1. Tl$_2$Cu$_3$AsF$_{12}$ in R-3m: r2SCAN+U+rVV10 shortest As–F distance 1.74 Å, shortest Cu–F distance 1.94 Å, shortest Tl–F distance 2.65 Å
2. Mg9In2Bi in P4/mmm: r2SCAN shortest Mg–In distance 3.13 Å, shortest Mg–Mg bond length 3.13 Å, shortest Mg–Bi distance 3.18 Å